We ran DFT (PBEsol) on BaGdSi4 in Immm and found that its calculated E_gap is 0.0 eV.

When a sheet of BiSbIBr5 (+2.25% biaxial strain in its plane) is calculated with DFT (PBE) (remark: doubtful), the CBM depth below vacuum is 4.5 eV.

When tetragonal NaFeNb2O6 in P4/mmm (pressure: 5 GPa) is calculated with PET-OMat-S (machine-learned potential), the cell volume per atom is 13 Å3/atom.

When trigonal HfTi2N3 in P-3m1 is calculated with DFT (PBEsol), the density of states within about 0.2 eV of the Fermi energy is 0.354 states/eV per atom.

We ran DFT (PBEsol) on orthorhombic ordered Sn0.125Si0.375Ge0.5 in Amm2 (+1.2% equibiaxial strain in (001)) and found that its calculated E_gap is 0.0 eV.

When rhombohedral KGeI3 in R3m (in the TlGeI3 lattice) is calculated with mBJ, the me* is 0.35 m₀.

We ran DFT (PBE) on Ta4WVC6 in P3m1 (-2.4% biaxial strain in the (0001) plane) and found that its strain component in the direction normal to (0001) is 1.980 %.

We ran PBE+D3 on trigonal InAlPAs in P3m1 and found that its cell volume per atom is 25 Å3/atom.

We ran PET-OMat-S (machine-learned potential) on lithium niobate-type TiFeO3 (under biaxial strain of +2.25% in the (0001) plane, other dimensions fixed) and found that its strain energy Es is 12.78 meV atom⁻¹ and its mean in-plane stress (negative in compression) is 8.002 GPa.

When MnP-type PdSi is calculated with DFT (PBEsol), the D(EF) is 0.230 states/eV per atom.

When CdSnO2 in I4mm is calculated with PBE+D3(BJ), the K0 is 80 GPa.

We ran DFT (PBE) on monoclinic ScGaAl2N4 in Cm (+0.8% equibiaxial strain in (010)) and found that its ε(0) is 11.

When trigonal CdMn2Te3 in P-3m1 is calculated with DFT (PBEsol), the density of states within about 0.4 eV of the Fermi energy is 0.320 states/eV per atom and the maximum site-projected spin moment is 4.003 μB.

When Hf2Ru2VN5 in I4/mmm (on the lattice of Hf2Ti2VN5) is calculated with PW91, the magnetization M is 0.1 μ_B/atom.

We ran PET-MAD-S 1.6 (machine-learned potential) on orthorhombic ordered PbS0.2Se0.8 in Immm and found that its E_f is -0.7 eV per atom.

When orthorhombic Pb3HfTi2O9 in Cmmm is calculated with SevenNet-l3i5+D3(BJ) (machine-learned potential), the cell volume per atom is 13 Å3/atom.

When orthorhombic Ti2N2O in Cmc2_1 (uniaxially strained by -1% along [001]) is calculated with DFT (PBE), the calculated E_gap is 2.1 eV.

We ran r2SCAN meta-GGA on orthorhombic ReAg in Cmmm and found that its density of states within about 0.2 eV of the Fermi energy is 0.762 states/eV per atom and its Fermi velocity averaged over the Fermi surface is 5.478 10⁵ m/s.

We ran DFT (PBEsol) on cubic ordered Ge2.5Si0.5N4 in F-43m (uniaxially strained by +4.5% along [111]) and found that its me* is 0.40 m₀.

We ran DFT (PBEsol) on cubic CaMgGe in F-43m and found that its lattice parameter a is 6.712 angstrom, its crystal density is 3.009 g/cm³, its avg. NN distance rNN is 2.906 angstrom, its shortest center-to-vertex distance in the Mg coordination polyhedron is 2.906 angstrom and its maximum distance from Mg to its first-shell neighbors is 2.906 angstrom.

We ran MS2 on hexagonal NiAl in P6_3/mmc (remark: doubtful) and found that its Fermi velocity averaged over the Fermi surface is 5.853 10⁵ m/s.

We ran DFT (PBEsol) on Sr2CrPbO6 in Fm-3m and found that its E_f is -2.1 eV per atom.

We ran DFT (PBE) on monoclinic ordered Ge0.8125Sn0.1875 in Cm and found that its density of states within about 0.4 eV of the Fermi energy is 0.080 states/eV per atom.

We ran DFT (PBE) on tetragonal MgPd5P in P4/mmm (remark: doubtful) and found that its density of states within about 0.2 eV of the Fermi energy is 0.308 states/eV per atom.